Calculated properties

Q: What does LDA give for HfCoNiSi2 in I-4m2 (+3% [001] uniaxial strain)?
A: The magnetic moment per atom is 0.00 μB per atom.

Q: What does PET-OMAD-S (machine-learned potential) give for beryllium (Be) in P63/mmc (biaxial ε_∥ = +0.8%, (0001) plane)?
A: The ΔE vs. the undeformed cell is 0.878 meV atom⁻¹ and the mean in-plane normal stress in the tension-positive convention is 2.205 GPa.

Q: What does PBE+D3(BJ) give for Re2WMoTe8 in Pm (P = 6 GPa)?
A: The distance from Te to its farthest first-shell neighbor is 2.774 Å and the relative volume change is -8.898 %.

Q: What does PBEsol give for MgZn4O5 in R3m (-1.5% biaxial strain in the (0001) plane)?
A: The volume is 11.6 A^3/atom.

Task: estimate the PBEsol result for Cs2YAgCl6 in Fm-3m (biaxial ε_∥ = -2%, (001) plane).
Answer: electron band mass 0.36 m_0

Q: What does PBE give for Pt2CuIn in P4/mmm (+2% uniaxial strain along [100]) (remark: doubtful)?
A: The mean magnitude of the group velocity on the Fermi surface is 5.662 10⁵ m/s.

Task: estimate the PBE+U result for LiPbNiF6 in P-31c.
Answer: magnetic moment per atom 0.13 μB per atom

Experimentally, InP (F-43m) has a microindentation hardness of 430 kgf/mm² (zinc blende, 20 g load, PMT-3 microhardness tester), a longitudinal speed of sound of 5.13 km/s (zincblende, 300 K), a transverse speed of sound of 3.103 km/s (zincblende, 300 K, one of two shear modes) and a Debye temperature of 425 K.
Task: estimate the GFN1-xTB (tight binding) result for cubic indium phosphide in F-43m.
Answer: empirical-model Hv 3.909 GPa, isotropic aggregate V_P 4.751 km/s, polycrystalline shear wave velocity 2.388 km/s and θ_D^el 266.9 K